Computed values

| compound | symmetry | case | theory | theoretical widest gap near the Fermi level [eV] | theoretical gap between filled and empty levels [eV] |
|---|---|---|---|---|---|
| Cd3 Mg3 S2 Se4 | Cm, no. 8 | Sb substituting for Se (site 2 of 4), on 1 of 12 sublattice sites | OFR2 | 0.611 | 0.176 |